Formula; Symmetry; Method; Calculated gap's slope with the logarithm of the volume [eV]; Gap's slope with pressure [meV per GPa]
Sc6WO12; R-3; r2SCAN; -0.54; 3.0